HfO₂ (monoclinic, P21/c) with an overall La cation-site occupancy of 6.25%, a compensating O-site vacancy fraction of 1.56% and dopants filling in sequence consecutive cation planes parallel to the polar phase's ac plane, fully relaxed Hf₃₀La₂O₆₃ supercell
functional: r2SCAN+rVV10
mass density ρ: 9.912 g/cm^3
effective polar vibrational mode frequency: 330 cm-1

tungsten (W) (Im3̄m), titanium atoms randomly occupying tungsten lattice sites, defect-to-lattice-site ratio 6.0:100
functional: GGA-PBEsol
ρ_calc: 18.8 g/cm^3
volume change relative to the perfect crystal with the same number of lattice sites (uncertainty at least 0.5 percentage points): -0.3 %

copper dialuminide (CuAl₂) (I4/mcm), molybdenum atoms randomly occupying aluminum lattice sites, defect-to-lattice-site ratio 2.9:100, corresponding to 4% of the aluminum positions
functional: GGA-PBEsol
ρ_calc: 4.76 g/cm^3
volume change relative to the perfect crystal with the same number of lattice sites (uncertainty at least 0.5 percentage points): -0.8 %

tetragonal (P42/nmc) ZrO2 with Ho on 18.8% of the cation sites and compensating vacancies on 4.69% of the O sites, stress-free, one quasi-random Zr26Ho6O61 cell
functional: r2SCAN+rVV10
remark: nearer to cubic than to tetragonal
mass density ρ: 6.618 g/cm^3
effective polar vibrational mode frequency: 246 cm-1

amorphous Mo48N12O40, melt-quenched
functional: GGA-PBEsol
remark: a learned potential made the glass
dens.: 7.49 g/cm^3

amorphous Ti₃₆Al₅₄O₁₀ (a-Ti₃₆Al₅₄O₁₀), from a melt-quench simulation
functional: GGA-PBEsol
remark: a learned potential made the glass
dens.: 3.59 g/cm^3

HfO₂:(Al,P) in the polar Pca2₁ phase, on 3.12% and 3.12% of cation sites respectively, fully relaxed, single Hf₃₀AlPO₆₄ SQS
functional: r2SCAN+rVV10
remark: a more distorted form of the stress-free polar phase is lower
mass density ρ: 10.089 g/cm^3
effective polar vibrational mode frequency: 301 cm-1

HfO₂ in the tetragonal P42/nmc phase with 6.25% magnesium and 12.5% niobium substitution on the cation sublattice, fully relaxed, single Hf₂₆Nb₄Mg₂O₆₄ SQS
functional: r2SCAN+rVV10
remark: the tetragonal cell is distorted, and is tetragonal only on average
mass density ρ: 9.613 g/cm^3

molybdenum disilicide (MoSi₂) (I4/mmm), atomic site-swapping disorder, LRO parameter η = 0.90 (η = 1 perfectly ordered, η = 0 random), spins initialized parallel
functional: GGA-PBEsol
remark: relaxed without spin
ρ_calc: 6.25 g/cm^3
volume change relative to the perfect crystal with the same number of lattice sites (uncertainty at least 0.5 percentage points): 1.5 %

amorphous Ta₇₂Al₁₈N₁₀ (a-Ta₇₂Al₁₈N₁₀), from a melt-quench simulation
functional: GGA-PBEsol
remark: a learned potential made the glass
dens.: 13.9 g/cm^3

copper (Cu) (Fm3̄m), manganese atoms randomly occupying copper lattice sites, c = 2.9/100 per lattice site, FM starting guess
functional: GGA-PBEsol
remark: from only two cells
ρ_calc: 9.25 g/cm^3
volume change relative to the perfect crystal with the same number of lattice sites (uncertainty at least 0.5 percentage points): 0.9 %

amorphous Ta₄₅N₃₀O₂₅ (a-Ta₄₅N₃₀O₂₅), from a melt-quench simulation
functional: GGA-PBEsol
remark: a learned potential made the glass
dens.: 11.9 g/cm^3